Simulation summary

With HSE06 hybrid DFT, we obtain for La$_2$Th$_2$S$_7$ [Imm2] a calculated smallest valence-to-conduction band separation at the same k-point of 1.67 eV, a calculated E$_g$^SOC of 1.33 eV and a calculated E$_g$^dir (with SOC) of 1.67 eV.

With GW (G0W0@r2SCAN), we obtain for P$_2$TeO$_6$F$_2$ [P$\bar{3}$] a calculated smallest valence-to-conduction band separation at the same k-point of 6.25 eV, a renormalisation factor Z at the valence-band maximum of 0.80, a Z factor at the conduction band edge of 0.83, a calculated E$_g$^SOC of 5.88 eV and a calculated E$_g$^dir (with SOC) of 5.88 eV.

With HSE06 hybrid DFT, we obtain for C$_{16}$H$_{30}$Cl$_4$N$_4$O$_2$U [P$\bar{1}$] a calculated smallest valence-to-conduction band separation at the same k-point of 3.94 eV, a calculated E$_g$^SOC of 3.67 eV and a calculated E$_g$^dir (with SOC) of 3.67 eV.

With r2SCAN+rVV10, we obtain for CsAgSrCl4 [P21/m] a calculated smallest valence-to-conduction band separation at the same k-point of 3.88 eV.

Calculations on tin(IV) fluoride (SnF$_4$) [Ccce] with HSE06 hybrid DFT yield a calculated smallest valence-to-conduction band separation at the same k-point of 5.52 eV, a calculated E$_g$^SOC of 5.52 eV and a calculated E$_g$^dir (with SOC) of 5.52 eV.

Calculations on Bi2(SO4)3 [C2/c] with GW (G0W0@r2SCAN) yield a calculated smallest valence-to-conduction band separation at the same k-point of 7.18 eV, a renormalisation factor Z at the valence-band maximum of 0.79, a Z factor at the conduction band edge of 0.84, a calculated E$_g$^SOC of 6.02 eV and a calculated E$_g$^dir (with SOC) of 6.03 eV.

With HSE06 hybrid DFT, we obtain for CmAlH$_6$ [R$\bar{3}$m] a calculated smallest valence-to-conduction band separation at the same k-point of 3.31 eV and a calculated E$_g$^SOC of 2.88 eV.

With r2SCAN+rVV10, we obtain for C$_{10}$H$_6$O$_2$S$_2$ [P2$_1$/c] a calculated smallest valence-to-conduction band separation at the same k-point of 2.21 eV.